Simulation summary

Within DFT-PBE, monoclinic Ag2Bi6Te5S5 (Pm) is found to have a ρ of 6.57 g/cm^3, a formation energy ΔE_cp relative to the most competing phases of 34 meV per atom and a cohesive energy (E_coh) of 2.88 eV/atom. trigonal LiCo2F6 (P312) was studied in r2SCAN+U, where its ρ equals 4.22 g/cm^3 and its formation energy ΔE_cp relative to the most competing phases equals 22 meV per atom.